Calculated properties

Crystal & Space group & System & Functional & Remark & Result \\
\hline
YAl3N4 & Cm & Mg on Al's site, an ordered alloy, on the 2a site with 4 N neighbours at a mean 1.95 Å & r²SCAN & - & nearest-neighbour Mg–N distance, charge state +1 2.03 Å; distance of the Mg atom from the lattice site, charge +1 0.55 Å \\
hexagonal boron nitride & - & Mg$_{\mathrm{B}}$ & HSE & - & nearest-neighbour Mg–N distance, charge state +1 1.98 Å; distance of the Mg atom from the lattice site, charge +1 1.29 Å; nearest-neighbour Mg–N distance, charge state 0 1.90 Å; distance of the Mg atom from the lattice site, charge 0 1.17 Å; nearest-neighbour Mg–N distance, charge state -1 1.87 Å; distance of the Mg atom from the lattice site, charge -1 1.06 Å \\
wurtzite GaN & P63mc & interstitial Mg & DD-RSH-CAM & - & nearest-neighbour Mg–N distance, charge state +2 2.02 Å \\
Al7BN8 & Cm & interstitial Mg, an ordered alloy & r²SCAN & the guest may have taken a host atom's site & nearest-neighbour Mg–N distance, charge state +1 2.02 Å; nearest-neighbour Mg–N distance, charge state 0 2.06 Å \\
ordered In$_{0.125}$Al$_{0.875}$N & Cm & Mg$_{\mathrm{In}}$, chemically ordered alloy & DD-RSH-CAM & - & nearest-neighbour Mg–N distance, charge state 0 1.98 Å; distance of the Mg atom from the lattice site, charge 0 0.07 Å; nearest-neighbour Mg–N distance, charge state -1 2.01 Å; distance of the Mg atom from the lattice site, charge -1 0.02 Å \\
ScAl7N8 & Cm & interstitial Mg, an ordered alloy & r²SCAN & this charge state isn't settled & nearest-neighbour Mg–N distance, charge state +2 2.00 Å; nearest-neighbour Mg–N distance, charge state +1 2.03 Å; nearest-neighbour Mg–N distance, charge state -1 1.98 Å \\
GaAl7N8 & Cm & Mg on Ga's site, an ordered alloy & r²SCAN & - & nearest-neighbour Mg–N distance, charge state 0 1.99 Å; distance of the Mg atom from the lattice site, charge 0 0.10 Å; nearest-neighbour Mg–N distance, charge state -1 2.02 Å; distance of the Mg atom from the lattice site, charge -1 0.02 Å \\
beta-Si3N4 & P63/m & Mg on Si's site & r²SCAN & this charge state isn't settled & nearest-neighbour Mg–N distance, charge state 0 1.92 Å; distance of the Mg atom from the lattice site, charge 0 0.07 Å \\